LiMgPt4 (space group P-6), +1.2% biaxial strain in the (0001) plane
functional: LAK
average DOS within approximately ±0.2 eV of the Fermi level: 0.451 states/eV per atom

cubic MnAg (space group Pm-3m)
functional: PBEsol
remark: not the ground state
volume per atom: 16 Å³/atom

scheelite SrWO4
functional: SCAN
directional harmonic mean hole mass ⟨1/m_h*⟩⁻¹: 2.475 m_e

monoclinic SnGeSi4N8 (space group Pm), (001) biaxial strain, ε_∥ = -3%, ε_⊥ = 0
functional: PBE0@PBE
calculated direct band gap: 4.966 eV

trigonal YAuOS (space group P3m1)
functional: r2SCAN
calculated band gap: 0.4 eV

monoclinic InVTe4 (space group P2/m), +2.25% (001) biaxial strain
functional: PBE+D3(BJ)
volume per atom: 28 Å³/atom

Eu6Os7Ga16 (space group Fm-3m)
functional: PBE+U
a: 12.91 Å

CdVCrO4 (space group Cmcm)
functional: r2SCAN
magnetic moment: 0.7 μB/atom

orthorhombic YSc3InN5 (space group Cmmm)
functional: PET-OMat-S (machine-learned potential)
formation energy from the elements: -1.4 eV per atom

rhombohedral Sn5ZnSe6 (space group R3)
functional: GLLB-SC
effective mass of electrons: 0.55 m_e

tetragonal WSi2, +1% (001) biaxial strain
functional: PBEsol
average DOS within approximately ±0.2 eV of the Fermi level: 0.084 states/eV per atom
strain energy E_s: 4.224 meV/atom
mean biaxial stress (tension positive): 5.073 GPa

CrBO3 (space group R-3c), spins alternating (0001) planes
functional: PW91
remark: doubtful: it includes the strain energy of another functional's geometry
ΔE vs. ferromagnetic start: 8.81 meV per Cr atom